Simulation summary

compound	symmetry	theory	remark	energy of mixing from Sc3InN and La3InN in the Pm-3m structure [meV/atom]
LaSc2InN	P4/mmm	r2SCAN+SOC	doubtful: the cell and its end members may not have kept one structure	166.0